* TaNbPt2Si2 (Pmn21): OFR2 (remark: doubtful: it includes the strain energy of another functional's geometry) mixing energy relative to NbPtSi and TaPtSi in the Pnma structure -1.886 meV/atom